Relaxed structures from a DFT study of the reaction AsH2* → AsH* + H* (decomposition of an adsorbed fragment; the group's H moves to a surface Si atom that is two bonds from its site, and its As atom bonds to a surface Ge atom that is two bonds from its site) at the two atoms of one dimer (Si-AsH2 and Si-H) on otherwise clean Si0.5Ge0.5(001)-2×1, strained to the lattice of Si (−2.0%)

They can include metastable forms and reference structures, such as a clean host or a free molecule. Learned potentials proposed many of the starting structures, and made any amorphous part.

A slab (AsGe55H37Si57), relaxed in r2SCAN+rVV10 with the first 64 atoms held:
150
Lattice="15.3748 0 0 0 15.3748 0 0 0 25" pbc="T T F"
H 1.922 0.803 6.033
H 5.766 0.766 6
H 9.609 0.803 6.033
H 13.453 0.766 6
H 1.922 3.04 6.033
H 9.609 3.04 6.033
H 5.766 3.078 6
H 13.453 3.078 6
H 1.922 4.647 6.033
H 5.766 4.647 6.033
H 9.609 4.61 6
H 13.453 4.61 6
H 1.922 6.884 6.033
H 5.766 6.884 6.033
H 9.609 6.921 6
H 13.453 6.921 6
H 1.922 8.453 6
H 5.766 8.453 6
H 9.609 8.453 6
H 13.453 8.491 6.033
H 13.453 10.728 6.033
H 1.922 10.765 6
H 5.766 10.765 6
H 9.609 10.765 6
H 1.922 12.335 6.033
H 5.766 12.335 6.033
H 9.609 12.297 6
H 13.453 12.335 6.033
H 1.922 14.571 6.033
H 5.766 14.571 6.033
H 9.609 14.609 6
H 13.453 14.571 6.033
Si 1.922 1.922 7.018
Ge 5.766 1.922 7.018
Si 9.609 1.922 7.018
Ge 13.453 1.922 7.018
Si 1.922 5.766 7.018
Si 5.766 5.766 7.018
Ge 9.609 5.766 7.018
Ge 13.453 5.766 7.018
Ge 1.922 9.609 7.018
Ge 5.766 9.609 7.018
Ge 9.609 9.609 7.018
Si 13.453 9.609 7.018
Si 1.922 13.453 7.018
Si 5.766 13.453 7.018
Ge 9.609 13.453 7.018
Si 13.453 13.453 7.018
Si 0 1.922 8.424
Ge 3.844 1.922 8.424
Si 7.687 1.922 8.424
Ge 11.531 1.922 8.424
Ge 0 5.766 8.424
Si 3.844 5.766 8.424
Ge 7.687 5.766 8.424
Ge 11.531 5.766 8.424
Ge 0 9.609 8.424
Si 3.844 9.609 8.424
Si 7.687 9.609 8.424
Si 11.531 9.609 8.424
Ge 0 13.453 8.424
Ge 3.844 13.453 8.424
Si 7.687 13.453 8.424
Si 11.531 13.453 8.424
Si 15.314 0.027 9.813
Ge 7.662 3.819 9.839
Ge 15.315 3.817 9.85
Si 3.892 3.871 9.796
Si 11.57 3.855 9.846
Ge 3.831 7.681 9.81
Ge 7.671 7.709 9.841
Ge 11.569 7.702 9.822
Si 15.362 7.683 9.817
Si 0 11.535 9.816
Ge 3.878 11.51 9.827
Si 7.7 11.532 9.765
Si 11.581 11.546 9.757
Si 7.668 15.372 9.803
Ge 11.52 15.336 9.879
Ge 3.839 15.369 9.882
Si 9.65 11.575 11.038
Si 1.845 0.027 11.147
Ge 1.968 3.812 11.143
Si 1.88 7.714 11.142
Si 9.633 7.678 11.134
Si 1.915 11.511 11.121
Ge 9.629 3.844 11.207
Si 9.535 15.337 11.21
Si 13.456 0.004 11.297
Ge 5.745 3.845 11.338
Si 13.417 3.835 11.318
Ge 5.733 7.674 11.321
Ge 13.496 7.703 11.304
Ge 5.83 11.545 11.28
Ge 13.473 11.552 11.268
Ge 5.795 15.356 11.342
Si 9.723 9.645 12.29
Si 1.911 1.894 12.523
Si 9.545 1.888 12.529
Ge 1.905 5.786 12.536
Si 1.933 9.626 12.467
Ge 1.897 13.447 12.498
Si 9.518 13.383 12.524
Ge 9.568 5.833 12.607
Si 13.431 1.917 12.684
Ge 5.749 9.618 12.749
Si 13.533 9.634 12.709
Si 13.491 13.482 12.713
Ge 5.717 1.913 12.83
Ge 5.765 5.776 12.849
Ge 13.467 5.754 12.794
Ge 5.805 13.422 12.856
Si 7.928 9.636 13.697
Ge 11.482 9.589 13.909
Ge 0.03 1.873 14.04
Ge 11.439 1.983 14.023
Si 0.127 9.552 13.991
Si 3.707 9.695 14.035
Ge 11.447 13.392 13.978
Ge 7.786 1.842 14.138
Si 3.674 1.988 14.08
Si 0.082 5.926 14.126
Si 3.735 13.269 14.081
Si 0.04 13.578 14.082
Ge 3.748 5.627 14.216
Ge 11.431 5.804 14.155
Si 7.822 13.403 14.202
Ge 7.757 5.889 14.278
Si 0.941 3.901 14.846
Si 2.807 7.694 14.815
Si 0.957 11.573 14.779
Ge 2.847 15.302 14.89
Ge 10.442 15.357 14.928
Si 8.376 11.305 15.239
Si 10.809 7.794 15.3
Si 8.425 8.026 15.287
Ge 10.8 11.455 15.279
Ge 8.397 3.829 15.434
Si 10.827 3.853 15.358
Si 0.58 7.78 15.523
Si 8.177 15.301 15.606
Ge 0.465 0.007 15.694
Ge 3.228 11.478 15.662
Ge 3.196 3.736 15.75
H 6.294 9.657 16.477
H 11.444 3.761 16.712
H 11.386 7.933 16.669
H 11.427 11.444 16.681
H 7.897 3.762 16.885
As 7.724 9.683 17.02

A slab (AsGe55H35Si57), relaxed in r2SCAN+rVV10 with the first 64 atoms held:
148
Lattice="15.3748 0 0 0 15.3748 0 0 0 25" pbc="T T F"
H 1.922 0.803 6.033
H 5.766 0.766 6
H 9.609 0.803 6.033
H 13.453 0.766 6
H 1.922 3.04 6.033
H 9.609 3.04 6.033
H 5.766 3.078 6
H 13.453 3.078 6
H 1.922 4.647 6.033
H 5.766 4.647 6.033
H 9.609 4.61 6
H 13.453 4.61 6
H 1.922 6.884 6.033
H 5.766 6.884 6.033
H 9.609 6.921 6
H 13.453 6.921 6
H 1.922 8.453 6
H 5.766 8.453 6
H 9.609 8.453 6
H 13.453 8.491 6.033
H 13.453 10.728 6.033
H 1.922 10.765 6
H 5.766 10.765 6
H 9.609 10.765 6
H 1.922 12.335 6.033
H 5.766 12.335 6.033
H 9.609 12.297 6
H 13.453 12.335 6.033
H 1.922 14.571 6.033
H 5.766 14.571 6.033
H 9.609 14.609 6
H 13.453 14.571 6.033
Si 1.922 1.922 7.018
Ge 5.766 1.922 7.018
Si 9.609 1.922 7.018
Ge 13.453 1.922 7.018
Si 1.922 5.766 7.018
Si 5.766 5.766 7.018
Ge 9.609 5.766 7.018
Ge 13.453 5.766 7.018
Ge 1.922 9.609 7.018
Ge 5.766 9.609 7.018
Ge 9.609 9.609 7.018
Si 13.453 9.609 7.018
Si 1.922 13.453 7.018
Si 5.766 13.453 7.018
Ge 9.609 13.453 7.018
Si 13.453 13.453 7.018
Si 0 1.922 8.424
Ge 3.844 1.922 8.424
Si 7.687 1.922 8.424
Ge 11.531 1.922 8.424
Ge 0 5.766 8.424
Si 3.844 5.766 8.424
Ge 7.687 5.766 8.424
Ge 11.531 5.766 8.424
Ge 0 9.609 8.424
Si 3.844 9.609 8.424
Si 7.687 9.609 8.424
Si 11.531 9.609 8.424
Ge 0 13.453 8.424
Ge 3.844 13.453 8.424
Si 7.687 13.453 8.424
Si 11.531 13.453 8.424
Si 15.315 0.027 9.811
Ge 7.66 3.819 9.84
Ge 15.314 3.817 9.85
Si 3.893 3.871 9.796
Si 11.567 3.854 9.849
Ge 3.829 7.681 9.808
Ge 7.671 7.709 9.842
Ge 11.57 7.702 9.822
Si 15.362 7.684 9.816
Si 0.001 11.535 9.815
Ge 3.878 11.51 9.826
Si 7.701 11.532 9.768
Si 11.582 11.547 9.757
Si 7.67 15.372 9.805
Ge 11.518 15.336 9.881
Ge 3.839 15.37 9.881
Si 9.653 11.577 11.041
Si 1.845 0.027 11.145
Ge 1.967 3.812 11.142
Si 1.879 7.714 11.141
Si 9.635 7.677 11.136
Si 1.915 11.511 11.12
Ge 9.625 3.842 11.212
Si 9.535 15.337 11.218
Si 13.457 0.005 11.293
Ge 5.744 3.845 11.34
Si 13.416 3.836 11.319
Ge 5.729 7.672 11.317
Ge 13.496 7.702 11.302
Ge 5.829 11.545 11.28
Ge 13.475 11.552 11.266
Ge 5.794 15.357 11.341
Si 9.72 9.647 12.29
Si 1.91 1.894 12.522
Si 9.55 1.892 12.543
Ge 1.903 5.786 12.535
Si 1.932 9.625 12.466
Ge 1.896 13.447 12.495
Si 9.512 13.378 12.534
Ge 9.571 5.825 12.612
Si 13.432 1.915 12.682
Ge 5.743 9.614 12.744
Si 13.535 9.633 12.707
Si 13.497 13.483 12.707
Ge 5.717 1.911 12.831
Ge 5.764 5.778 12.849
Ge 13.465 5.756 12.795
Ge 5.801 13.423 12.855
Si 7.92 9.633 13.691
Ge 11.49 9.587 13.913
Ge 0.029 1.873 14.038
Ge 11.449 1.989 14.031
Si 0.126 9.549 13.991
Si 3.705 9.694 14.034
Ge 11.459 13.395 13.978
Si 3.673 1.989 14.079
Si 0.081 5.925 14.125
Si 3.733 13.271 14.08
Si 0.041 13.578 14.08
Ge 7.776 1.844 14.151
Ge 3.746 5.627 14.214
Ge 11.433 5.802 14.161
Si 7.812 13.401 14.204
Ge 7.75 5.889 14.284
Si 0.94 3.901 14.845
Si 2.805 7.693 14.813
Si 0.954 11.572 14.777
Ge 2.844 15.304 14.887
Ge 10.449 15.36 14.918
Si 8.348 11.301 15.235
Si 10.806 7.793 15.3
Si 8.422 8.026 15.283
Ge 10.79 11.46 15.281
Si 10.823 3.854 15.366
Ge 8.381 3.832 15.47
Si 0.578 7.778 15.523
Si 8.183 15.295 15.599
Ge 0.463 0.007 15.693
Ge 3.195 3.737 15.748
Ge 3.226 11.479 15.659
H 6.278 9.639 16.467
H 11.459 3.765 16.71
H 11.381 7.93 16.669
As 7.706 9.676 17.013
